Formula  Space group  Method  Result
ZnVTeO6  C2/c  DFT-r2SCAN  formation energy -1.68 eV/atom
Ho2Mo2C3  C2/m  DFT-r2SCAN  permittivity at 633 nm (ε1) 4.3; permittivity at 633 nm (ε2) 14
Ti2VMo  F-43m  DFT-r2SCAN  volume 15.8 Å³/atom
Sr2OI2  Ibam  r2SCAN+rVV10  mean Bader charge (Sr) 1.56 e; mean Bader charge (O) -1.49 e; mean Bader charge (I) -0.81 e
Li2MnVF6  R3  DFT-HSE06  computed least direct gap 3.87 eV
TiTaB4  I-4m2  DFT-r2SCAN  quadrupole coupling size (Ta) 512 MHz; highest NQR line (Ta) 110 MHz
AgFe(CO3)2  R-3  DFT-HSE06  sizes of the largest moments within atomic spheres (Fe) 4.09 μB
Sn2WF8  C2/m  r2SCAN+U+rVV10 shifted to the HSE06 gap  refractive index at long wavelengths 1.78; electronic permittivity 3.16; refractive index at 589 nm 1.85; birefringence at long wavelengths 0.091; birefringence at 589 nm 0.149; onset of direct absorption at 1 per μm 3.15 eV
Mn4InGeC2  P-6m2  DFT-r2SCAN  reflectance (450 nm) 51 %; reflectance (550 nm) 54 %; reflectance (633 nm) 55 %; reflectance (650 nm) 54 %
Hf3IrAl3Ge2  P-62m  DFT-r2SCAN  mean Bader charge (Hf) 1.44 e; mean Bader charge (Ir) -4.42 e; mean Bader charge (Al) 1.67 e; mean Bader charge (Ge) -2.45 e
Ce2Fe2O3S2  I4/mmm  DFT-r2SCAN  electrons per atom (filled shells, Ce 5d) 1.3; band centre from the Fermi level (filled shells, Ce 5d) -4.81 eV; electrons per atom (filled shells, Ce 4f) 1.1; band centre from the Fermi level (filled shells, Ce 4f) -0.80 eV; electrons per atom (filled shells, Fe 3d) 6.4; band centre from the Fermi level (filled shells, Fe 3d) -3.19 eV
Y4Mg3Cu  P4/mmm  DFT-r2SCAN  plasma frequency 2.98 eV; rms Fermi velocity 3.50 ×10⁵ m/s; resistivity times mean free path 20.9 ×10⁻¹⁶ Ω m²; lowest plasma frequency 2.95 eV; highest plasma frequency 3.04 eV; resistivity times mean free path along best axis 19.3 ×10⁻¹⁶ Ω m²
TiTaNb6  Amm2  DFT-r2SCAN  states at Fermi level with spin-orbit coupling 1.39 per eV per atom; cohesive energy with spin-orbit coupling 6.27 eV/atom
NiPt2Sn4  C2/m  DFT-r2SCAN  plasma frequency 5.28 eV; rms Fermi velocity 7.01 ×10⁵ m/s; resistivity times mean free path 13.2 ×10⁻¹⁶ Ω m²; lowest plasma frequency 4.33 eV; highest plasma frequency 6.36 eV; resistivity times mean free path along best axis 9.79 ×10⁻¹⁶ Ω m²
pentlandite-type Co8PdS8  -  DFT-r2SCAN  mean Bader basin volume (Co) 10.7 Å³; mean Bader basin volume (Pd) 15.7 Å³; mean Bader basin volume (S) 18.0 Å³
CaY2Zn4Si4  Immm  DFT-r2SCAN  formation energy -0.52 eV/atom
C32H22Cl2N2O4Pd  P-1  r2SCAN+rVV10  formation energy -0.16 eV/atom
Sr4BiNTe  I4mm  DFT-HSE06  computed least direct gap 1.60 eV; computed band gap with spin-orbit coupling 0.94 eV; computed least direct gap with spin-orbit coupling 1.16 eV
OsCl6  P-31m  DFT-HSE06  computed gap of one spin 1.25 eV
K2PbHgI6  P1  r2SCAN+rVV10  band centre from the valence band top (filled shells, Hg 5d) -6.24 eV; electrons per atom (filled shells, I 5p) 5.5; band centre from the valence band top (filled shells, I 5p) -1.34 eV
PuVF6  P-1  r2SCAN+U  hole mass (at 14° from [11−1]) 36 m_e
FeRh3Ga2  P-3m1  DFT-r2SCAN  mean Bader charge (Fe) 0.75 e; mean Bader charge (Rh) -0.66 e; mean Bader charge (Ga) 0.62 e
Mn3Ti3Te2O16  Cm  r2SCAN+U  magnetic moment 0.21 μB/atom
AgSn2Se4  I-4  r2SCAN+rVV10  volume 28.0 Å³/atom